Calculated properties

formula & space group & case & theory & remark & residual resistivity ρ$_0$ [micro-ohm cm] & specific residual resistivity of the defects ρ$_0$/c [μΩ cm per % of sites] \\
\hline
W & Im$\bar{3}$m, no. 229 & Nb randomly substituted for W, 12.0 defects per 100 lattice sites, static lattice, directionally averaged & PBEsol + Kubo-Greenwood & the extrapolation to zero broadening is over 20% unsure; spin-orbit coupling, which is left out, would probably raise it & 3.3 & 0.27 \\
RuAl & Pm$\bar{3}$m, no. 221 & Sb randomly substituted for Al, Al-site fraction 50%, overall site fraction 25.0/100, no phonons, direction-averaged & PBEsol + Kubo-Greenwood & the extrapolation to zero broadening is over 20% unsure & 31.5 & 1.3 \\
TiN & Fm$\bar{3}$m, no. 225 & Ta randomly substituted for Ti, Ti-site fraction 6%, overall site fraction 2.9/100, no phonons, direction-averaged & PBEsol + Kubo-Greenwood & the extrapolation to zero broadening is over 20% unsure; spin-orbit coupling, which is left out, could raise it & 1.4 & 0.49 \\
Al$_3$Sc & Pm$\bar{3}$m, no. 221 & P randomly substituted for Al, Al-site fraction 16%, overall site fraction 12.0/100, no phonons, direction-averaged & LDA + Kubo-Greenwood on PBEsol geometries & - & 80.5 & 6.7 \\